compound	symmetry	system	method	remark	WF [eV]
ZrRuAl	Cmcm	(100) surface, 6.1 Å film	HSE06	-	4.06
rhombohedral Cr₇Mo₆	No. 166	(101̄1) surface plane, 12.3 Å thick layer	r²SCAN	-	4.23
orthorhombic CaCuLaNi	No. 38	(110) surface plane, 7.1 Å thick layer	PBEsol	-	3.08
Se₆TiV₂	-	sheet	WC	-	5.35
MgNi4P2	R-3m	(11-20) surface, 3.8 Å film	SOGGA	-	4.41
tetragonal Mo₃W₅	No. 123	(110) surface plane, 11.1 Å thick layer	HSE12s	-	4.78
trigonal Ni₂Si₆Ti	No. 164	(101̄0) surface plane, 6.4 Å thick layer	HSE06	-	4.95
trigonal Co₃HfZr₂	No. 164	(101̄0) surface plane, 11.5 Å thick layer	HISS	doubtful	3.59
half-Heusler GaLiSi	-	(110) surface plane, 16.4 Å thick layer	LDA	doubtful	4.27
SnSe3	P21/m	(010) surface, 8.2 Å film	PBEsol	-	5.03
V7Ge	I4/mmm	(100) surface, 4.2 Å film	PBEsol	-	4.50
rhombohedral AsAu₃Mg₄	No. 166	(101̄0) surface plane, 5.3 Å thick layer	MS-B86bl	-	4.05